At the DFT-r2SCAN level, Sb on In's site in bixbyite In2O3 in Ia-3 (on the 8a site with 6 O neighbours at a mean 2.18 Å) shows a distance from the Sb atom to its nearest neighbour, O (charge +2) of 2.01 Å and a displacement of the Sb atom from the lattice site (charge +2) of 0.01 Å.
At the DFT-r2SCAN level, a Sb substitutional on Nb in ferroelectric LiNbO$_{3}$ (remark: this charge state isn't settled) shows a distance from the Sb atom to its nearest neighbour, O (charge +4) of 1.89 Å, a displacement of the Sb atom from the lattice site (charge +4) of 0.20 Å, a distance from the Sb atom to its nearest neighbour, O (charge +3) of 1.91 Å, a displacement of the Sb atom from the lattice site (charge +3) of 0.15 Å, a distance from the Sb atom to its nearest neighbour, O (charge +1) of 1.94 Å and a displacement of the Sb atom from the lattice site (charge +1) of 0.19 Å.